Computed values

When Zr5CTe3 (Pnma) is calculated with r²SCAN, harmonic, the lowest Γ-point optical phonon frequency (r2SCAN, negative if imaginary) is 21 cm⁻¹, the r2SCAN maximum zone-center phonon frequency without the nonanalytic correction is 622 cm⁻¹, the minimum r2SCAN phonon frequency at cell-doubling zone-boundary points (negative if imaginary) is 15 cm⁻¹, the r²SCAN minimum phonon frequency (negative if imaginary, otherwise set to 0) is 0 cm⁻¹, the max. phonon freq. (r2SCAN) is 622 cm⁻¹ and the avg. phonon freq. (DFT, r2SCAN) is 185 cm⁻¹.
When N19Zr14 (C2/m) is calculated with r²SCAN, harmonic, the lowest Γ-point optical phonon frequency (r2SCAN, negative if imaginary) is 48 cm⁻¹, the r2SCAN maximum zone-center phonon frequency without the nonanalytic correction is 731 cm⁻¹, the minimum r2SCAN phonon frequency at cell-doubling zone-boundary points (negative if imaginary) is 25 cm⁻¹, the r²SCAN minimum phonon frequency (negative if imaginary, otherwise set to 0) is 0 cm⁻¹, the max. phonon freq. (r2SCAN) is 737 cm⁻¹ and the avg. phonon freq. (DFT, r2SCAN) is 365 cm⁻¹.
When BaLa3Ga4 (Pmmn) is calculated with r²SCAN+rVV10, harmonic, the lowest Γ-point optical phonon frequency (r2SCAN, negative if imaginary) is 13 cm⁻¹, the r2SCAN maximum zone-center phonon frequency without the nonanalytic correction is 193 cm⁻¹, the minimum r2SCAN phonon frequency at cell-doubling zone-boundary points (negative if imaginary) is 7 cm⁻¹, the r²SCAN minimum phonon frequency (negative if imaginary, otherwise set to 0) is 0 cm⁻¹, the max. phonon freq. (r2SCAN) is 193 cm⁻¹ and the avg. phonon freq. (DFT, r2SCAN) is 101 cm⁻¹.
We ran r²SCAN, harmonic on MgN4Re2 (P6_3/mmc) and found that its lowest Γ-point optical phonon frequency (r2SCAN, negative if imaginary) is 21 cm⁻¹, its r2SCAN maximum zone-center phonon frequency without the nonanalytic correction is 890 cm⁻¹, its minimum r2SCAN phonon frequency at cell-doubling zone-boundary points (negative if imaginary) is 14 cm⁻¹, its r²SCAN minimum phonon frequency (negative if imaginary, otherwise set to 0) is 0 cm⁻¹, its max. phonon freq. (r2SCAN) is 890 cm⁻¹ and its avg. phonon freq. (DFT, r2SCAN) is 463 cm⁻¹.